Simulation summary

Formula; Symmetry; Case; Method; Result
BaMgSn2Se6; I4/mcm, No. 140; -; r²SCAN; volume 33 Å^3/atom
Nb3Ni; Pm-3n; -; r²SCAN with the coupling to phonons; electronic heat capacity coefficient γel (r2SCAN functional) 16.17 mJ/(mol K²)
Ba6In4NOF25; Pm, No. 6; -; r²SCAN; incompressibility 57 GPa
ScRuN; Ibam, No. 72; -; r²SCAN; "density 7.28 g/cm³; formation energy with respect to competing phases 90 meV/atom; atomisation energy per atom 6.40 eV atom⁻¹; DOS at EF 0.29 per eV per atom"
CrV3O7; P-1; -; r²SCAN+U; "modulus of rigidity 101 GPa; E-modulus 262 GPa"
CaAu3BiF2; P4mm, No. 99; -; r²SCAN; formation energy per atom -1.6 eV atom⁻¹
Cu2Ga5O2N; P21/c; -; r²SCAN; theoretical band gap 0.0 eV
Be7B2C3; P63mc; -; r²SCANh; total magnetic moment per atom 0.0 μ_B/atom
Mn3Ir7Al6; P4mm, No. 99; -; r²SCAN; total magnetic moment per atom 0.0 μ_B/atom
V3In2Sn5; Pmc21, No. 26; without spin polarization; r²SCAN; volume 21 Å^3/atom
TcAu2Tl5; P21/m; -; r²SCAN; volume 26 Å^3/atom
TiMnRuAl; F-43m; -; r²SCAN; total magnetic moment per atom 0.0 μ_B/atom